First-principles data

LAK on r²SCAN geometries run on a-InGaZnO4 (cooling rate 270 K/ps), O atom (neighbours Ga at 1.89 Å (which has 4 O), In at 2.22 Å (5 O), In at 2.22 Å (6 O), In at 2.27 Å (5 O); 2.71 Å from the defect) at an O vacancy (charge +1; the missing O was bonded to 2 In and 2 Zn; nearest metals Zn at 1.8 Å, In at 2.0 Å, Zn at 2.1 Å, In at 2.4 Å and Ga at 3.4 Å) (remark: not checked against measurements; a learned potential made the glass; it may ionize in a larger cell; this form is never the stable one in HSE06) finished: isotropic hyperfine interaction constant of the ¹⁷O nucleus = -61.4 MHz, ¹⁷O hyperfine tensor eigenvalue closest to zero = -54.3 MHz, principal ¹⁷O HFCC (middle in magnitude) = -54.5 MHz, ¹⁷O hyperfine principal value (largest in magnitude) = -75.3 MHz